First-principles data

Ca2LaSbO6 (P21/c), (001)-oriented surface, 16.5-Å-thick slab / GGA-PBEsol (remark: doubtful: the cells may differ in a second way, such as a distortion that only some of them made, so their differences needn't come from the stated change) / ionization energy: 4.54 eV
CsO3Cl (R3m), (11-20) surface, 6.3 Å film / DFT-LDA / ionization energy: 6.57 eV
AcOBr (P4/nmm), (100)-oriented surface, 10.7-Å-thick slab / TASK / ionization energy: 5.44 eV
SnAt2 (P63mc), sheet, 3 layers / N12-SX / ionization energy: 5.34 eV
CuAsTe3 (Cmc21), (100)-oriented surface, 8.5-Å-thick slab / HSE / ionization energy: 5.00 eV
Hf2TiS5Se (Cm), nanosheet, 3L / HISS / ionization energy: 6.86 eV
BiAlTe3 (P21/m), (110)-oriented surface, 11.1-Å-thick slab / DFT-LDA / ionization energy: 5.61 eV
In2S3 (P21/m), (100)-oriented surface, 12.4-Å-thick slab / WC / ionization energy: 6.75 eV
Cs2HgClBr3 (Immm), (100)-oriented surface, 13.6-Å-thick slab / GGA-PBEsol / ionization energy: 5.38 eV
SrLaNiO4 (I4mm), (100)-oriented surface, 3.8-Å-thick slab / r²SCAN / ionization energy: 4.05 eV
Zn2CdO3 (Cmc21), (110)-oriented surface, 10.1-Å-thick slab / r²SCAN / ionization energy: 5.81 eV
CuBiO2 (C2/m), (010)-oriented surface, 3.6-Å-thick slab / r²SCAN / ionization energy: 4.85 eV
CdHg4Se2Te3 (I-4m2), (100)-oriented surface, 4.5-Å-thick slab / AM05 / ionization energy: 5.15 eV
MgPb4Se5 (C2/m), (110)-oriented surface, 12.0-Å-thick slab / HSE / ionization energy: 5.04 eV
BeCdSe2 (Pmn21), (100) surface, 5.8 Å film / r²SCAN+SOC / ionization energy: 6.13 eV
Cd3HgS2Te2 (P3m1), (11-20) surface, 6.5 Å film / AM05 / ionization energy: 5.50 eV
Mg8SiSn3 (Pm-3m), (111)-oriented surface, 11.5-Å-thick slab / HSE / ionization energy: 3.54 eV
CdAt2 (P-3m1), nanosheet, layer count 1 / TPSS / ionization energy: 5.81 eV
HgGa4Sb4Te (R3m), (11-20)-oriented surface, 6.5-Å-thick slab / DFT-LDA / ionization energy: 4.91 eV
SrZnO2 (R-3m), (11-20) surface, 7.6 Å film / HSE / ionization energy: 5.59 eV
InGa5Te3Se3, neutral missing Se atom (site 1 of 3) in a sheet, periodic cell with 36 atoms / DFT-LDA (remark: doubtful) / ionization energy: 5.16 eV
Mg2Zn3S5 (Imm2), (100)-oriented surface, 3.9-Å-thick slab / HISS / ionization energy: 7.48 eV
Mo2S2SeTe, Se-site P in a sheet, substitution level 1/6 / DFT-LDA (remark: doubtful) / ionization energy: 5.07 eV
Ag3PTe4 (Pmn21), (110) surface, 11.3 Å film / BLYP / ionization energy: 4.69 eV
CdZn4Se2Te3 (Cm), (010)-oriented surface, 6.3-Å-thick slab / optB88-vdW / ionization energy: 5.57 eV
rocksalt PbTe (Fm-3m), (110)-oriented surface, 11.4-Å-thick slab / GGA-PBEsol / ionization energy: 4.55 eV; vs experiment: PbTe (Fm-3m): ionisation energy = 5 eV (photoemission threshold)
CsAc2F7 (Cmmm), (100)-oriented surface, 15.5-Å-thick slab / HISS+SOC / ionization energy: 9.32 eV
KAsF6 (C2/m), (001)-oriented surface, 12.6-Å-thick slab / DFT-LDA / ionization energy: 9.81 eV
In3AsS3 (Cm), (010)-oriented surface, 4.0-Å-thick slab / DFT-LDA (remark: doubtful) / ionization energy: 5.93 eV
Ga2AlAsTe3 (Cm), (010) surface, 4.1 Å film / GGA-PBEsol / ionization energy: 5.50 eV
Sr4PbS5 (I4/mmm), (100)-oriented surface, 4.2-Å-thick slab / GGA-PBEsol / ionization energy: 4.60 eV
K2OsO2Cl4 (I4/mmm), (101)-oriented surface, 5.4-Å-thick slab / GGA-PBEsol / ionization energy: 5.97 eV